O6Se2Te [P21/c]; mBEEF; hole mass (harmonic mean over directions): 0.465 m_e; median energy of the optical transitions: 5.668 eV
CoCu8FePt6 [P-1]; GGA-PBEsol; net magnetic moment: 0.31 μB/atom
CaAl2O4 [P21/m], Mo substituting for Ca, 1 in 4; GGA-PBEsol; net spin moment of the cell: 4 μB; largest spin moment on one atom: 2.286 μB
CuV2O6 [P-1], (110) surface, 6.4 Å film; HSE; net magnetic moment: 0.11 μB/atom
Cu3PS4 [Pmn21], Sb substituting for S (site 1 of 3), 1 in 16; GGA-PBEsol; substitution energy: 2.10 eV
Sc3Te4 [C2/m], (001) surface, 6.3 Å film; EV93; work function: 4.38 eV
CuPt3, (110)-cut slab, about 10 Å thick ({100} on the underlying cubic axes); GGA-PBEsol; work function: 5.60 eV
InPd6Sb [P-6m2], In-site Zn, 1 in 6; HSE; density of states within about 0.4 eV of the Fermi level: 0.299 states/eV per atom